Calculated properties

Q: What does dielectric-dependent range-separated hybrid r2SCAN give for Cr adatom on free-standing monolayer phosphorene (remark: depends on the cell's size; the same atoms are lower as another defect; such values missed their lab check)?
A: The ε(0/−) − Ev is 2.00 eV, the Ec − ε(0/−) is 0.15 eV and the ε(0/-1) vs. vacuum is -3.76 eV.

Task: estimate the PBEsol ΔSCF on r2SCAN geometries result for an Al atom (bonded to 1 O at 1.82 Å and 8 Ti at 2.70 to 3.16 Å; bonded to the added O; in the electrode's outer plane) at interstitial O (1.8 Å into the amorphous HfO2 from the electrode's outer plane) in a stack of amorphous HfO2 between Ti3AlC(001) electrodes (remark: atoms' shifts narrowly missed their lab check; one small model of the interface; the stack's own moments are left out; the frozen core made Al's shifts 12% off in test molecules).
Answer: Al 2p CLS vs. the same atom with the defect absent 0.65 eV, contribution of initial-state effects to the aluminum 2p XPS shift compared with the same atom without the defect 0.42 eV and final-state term of ΔEB(Al 2p) relative to the same atom in the defect-free model 0.23 eV

Q: What does r2SCAN+rVV10 give for α-PbO2-type TiO2 co-doped with 1 Ga on Ti sites and 1 Cl on O sites in 16 formula units (most favorable arrangement found, P1 symmetry, no external stress) (remark: not checked against measurements; the α-PbO2-type cell's phonons weren't tested)?
A: The smallest unit-cell parameter is 4.568 Å, the intermediate lattice parameter is 4.914 Å, the longest lattice parameter is 5.541 Å, the volume per f.u. is 31.09 Å3 and the maximum atomic displacement from ideal positions is 0.36 Å.

Q: What does HSE06 give for substitutional P on the Si site paired with substitutional vanadium on the Si site in 4H-SiC (4H polytype, charge 0, spin 1, on the quasi-cubic site of Si and the quasi-cubic site of Si, about C1 symmetry, nucleus: Si with 4 C at 1.84 to 1.90 Å, 3.09 Å from the atom with the most spin) (remark: the isotropic part lacks core polarization)?
A: The isotropic hyperfine constant a(²⁹Si) is -17.5 MHz and the anisotropic HF interaction constant b for ²⁹Si (defined by A∥ = a + 2b) is -0.87 MHz.

Q: What does optB86b-vdW on r2SCAN geometries give for Au diffusing by the vacancy mechanism in TiRu in Pm-3m (substitutional on the Ti site, paired with V_Ti) (remark: not checked against measurements; may not be converged with the cell's size)?
A: The impurity–vacancy binding energy (positive if attractive) is -0.42 eV.

Q: What does HSE06 give for substitutional Hf on the Ga site paired with a Ga monovacancy (Hf_Ga–V_Ga) in β-Ga2O3 in C2/m (on Ga bonded to 4 O at 1.84 Å on average and Ga bonded to 4 O at 1.84 Å on average, magnetization 2 μB per cell at charge 0 and 1 μB per cell at charge -1) (remark: it has rearranged away from the named sites; one charge is never the lowest (negative U))?
A: The configuration coordinate displacement ΔQ for the 0/-1 transition is 2.72 amu^½ Å and the largest atomic displacement between the 0 and -1 charge states is 0.21 Å.

Q: What does r2SCAN give for an interstitial Pd atom (Pd_i) in theta-Al2O3 (in the lowest-energy configuration along its migration path) (remark: a rival form or path lies close; not checked against measurements)?
A: The lowest principal value of the defect elastic dipole, q = +2, Fermi energy at the valence-band maximum (expansion positive) is 2.4 eV, the intermediate principal double-force moment of the defect (elastic dipole, positive = expansive), charge +2, Fermi level at the top of the valence band is 20.3 eV and the most positive principal value of the elastic dipole tensor for charge state +2, Fermi level pinned at the VBM (positive for an expansive defect) is 35.9 eV.

Q: What does harmonic transition-state theory on optB88-vdW//rev-vdW-DF2 give for the reaction Hf(MeCp)(CH3)* → Hf(CH3)* + (MeCp)* on Hf/N-terminated HfN(100) (remark: the same calculation in rev-vdW-DF2 missed its lab check on barriers; DFT didn't follow the whole path)?
A: The log10 of the forward rate coefficient in s⁻¹ at 200 °C is -3.6, the log10 of the forward rate coefficient in s⁻¹ at 300 °C is -0.8, the log10 of the forward rate coefficient in s⁻¹ at 400 °C is 1.2 and the common logarithm of the rate constant of the back reaction in s⁻¹ per site, at 300 °C and unit coverages is 8.9.

Task: estimate the PBEsol on rescaled r2SCAN geometries result for decohesion between adjacent (100) planes in AlFe in Pm-3m (cleavage plane with 1.42 Å layer spacing, Fe termination opposite Al termination, 5.68 × 5.68 Å reconstructed surface cell) (remark: not checked against measurements).
Answer: relaxed work of separation W_sep for the lowest-energy structure found with r2SCAN (both surfaces combined) 5.75 J m⁻²

Q: What does HSEsol give for substitutional Li on the Be site paired with an interstitial H atom (Li_Be–H_i) in wurtzite BeO in P63mc (ground-state configuration in each charge state) (remark: not checked against measurements)?
A: The lowest principal value of the defect elastic dipole, q = +1, Fermi energy at the valence-band maximum (expansion positive) is 6.4 eV, the intermediate principal double-force moment of the defect (elastic dipole, positive = expansive), charge +1, Fermi level at the top of the valence band is 6.5 eV and the most positive principal value of the elastic dipole tensor for charge state +1, Fermi level pinned at the VBM (positive for an expansive defect) is 16.1 eV.

Q: What does PBEsol on HSE06 geometries give for substitutional W on the Hf site paired with an interstitial H atom (W_Hf–H_i) in ZrHfO4 in Pc (polar orthorhombic phase, Hf and Zr in alternate (001) planes, charge +1, spin 1, about C1 symmetry, nucleus: Zr with 7 O at 2.03 to 2.27 Å, 3.37 Å from the atom with the most spin)?
A: The spin density integrated over the atom's Voronoi cell is 0.011 electrons.

Task: estimate the PBE0-D3(BJ) on r2SCAN+rVV10 geometries result for the reaction W-O + HBr → W-Br + H-O of one molecule with one W-O bond in non-crystalline WO3 (single typical site: bond length 1.91 Å, W under attack with 5 O neighbors, departing O with 2 W neighbors and a bond angle of 108°) (remark: barely checked against measurements; a learned potential made the glass; its cells are open ones, with large voids; probably about 0.2 eV too low, to judge by coupled cluster on molecules; the search is unsure in glasses with a metal; the attacked bond doesn't fully break).
Answer: saddle-point energy (isolated molecule + pristine glass taken as zero) 0.35 eV and E_act with respect to the molecule's most favorable state next to the bond 0.84 eV

Q: What does r2SCAN-D4//ωB97X-D3(BJ) give for the gas-phase TiHI3···BH3 adduct formed prior to ligand exchange to TiH2I2 and BH2I (spin-zero state) (remark: not checked against measurements)?
A: The enthalpy relative to the separated reactants at 298 K is -216.0 kJ/mol.

Q: What does transition-state theory on RPBE give for a single germanium atom on the (100) face of nickel (remark: the same calculation in r2SCAN+rVV10 missed its lab check on barriers; the prefactor is assumed, and may be tenfold off)?
A: The per-path rate constant for adatom exchange with a surface atom at 25 °C is 0.00071 s⁻¹, the per-path rate constant for adatom exchange with a surface atom at 100 °C is 1.0 s⁻¹, the per-path rate constant for adatom exchange with a surface atom at 250 °C is 4000 s⁻¹ and the per-path rate constant for adatom exchange with a surface atom at 400 °C is 390000 s⁻¹.

Task: estimate the result of a mean-field microkinetic model on r2SCAN+rVV10//rev-vdW-DF2 (worse than guessing on published processes) for thermal ALD of MoSi2 on Mo/Si-terminated tetragonal MoSi2(110) from MoH2Cp2, then SiH3CH3 (doses: 10 Pa for 2 s then 100 Pa for 10 s, with 5 s purges) (remark: this model missed its lab check; the precursor already loosens a ligand as it lands; the model has no sink for the precursor's carbon, so any that stays limits growth; no growth of MoSi2, with solid C favoured; that may be false, as this functional puts deposition too far uphill).
Answer: net GPC (Mo, 400 °C) 0.0055 atoms/nm² and net GPC (Si, 400 °C) 0.011 atoms/nm²

Q: What does RPBE//rev-vdW-DF2 give for the reaction Al(CH3CH(CH2)CH3)2(dmap)* → Al(CH3CH(CH2)CH3)(dmap)* + CH3CH(CH2)CH3* on Al/Cu-terminated θ-CuAl2(101) (dmap: 1-dimethylamino-2-propoxide) (remark: this method puts whole depositions too far uphill)?
A: The ΔEr (each adsorbed species calculated separately) is -0.50 eV.